Simulation summary

According to DD-PBE0 on HSE06 geometries, Ru substituting for Si in 3C-silicon carbide [#216] (3C polytype, charge +1, spin 1/2, about D2d symmetry, nucleus: Si with 4 C at 1.88 to 1.89 Å, 5.35 Å from the atom with the most spin, mean of 4 alike) (remark: the isotropic part lacks core polarization) has an isotropic hyperfine constant a(²⁹Si) of -1.15 MHz and an A_dip(²⁹Si) (A∥ = A_iso + 2A_dip) of -0.31 MHz.